DFT results

Compound, Space group, System, Theory, Remark, Result
Sc2Ru3Co, "R-3m, #166", +2% uniaxial strain along [0001], r2SCAN, -, net magnetic moment 0.15 μB per atom
Hf4WIn3, "P4/mmm, #123", -, MACE-MPA-0 (machine-learned potential), -, bulk modulus 110 GPa
Tl2RhF6, "Fm-3m, #225", -3% uniaxial strain along [110], rev-vdW-DF2, -, net magnetic moment 0.11 μB per atom
K2VBr6, "Fm-3m, #225", spins ferromagnetic, vdW-DF-cx, -, density of states within about 0.4 eV of the Fermi level 0.444 states/eV per atom; spin polarisation near the Fermi level 95.38 %; largest spin moment on one atom 1.086 μB
Lu2Fe2O3Se2, "I4/mmm, #139", -, PBEsol+DMFT, -, largest lasting moment of a d shell in the paramagnet 3.710 μB; largest instantaneous moment of a d shell 3.753 μB
NdPd2Sn2, I4/mmm, -, HLE17, "doubtful: the run may have ended in a false, metastable or unconverged electronic or spin state", net magnetic moment 0.85 μB per atom
Zr6RuRh, I4/mmm, -, r2SCAN, -, lattice constant a 4.660 Å; lattice constant c 14.85 Å; density 7.735 g/cm³; mean distance to the nearest neighbour 2.908 Å
Ag5Cu3, "Amm2, #38", +1.6% uniaxial strain along [010], PET-OMAD-S (machine-learned potential), -, volume 14.7 Å³ per atom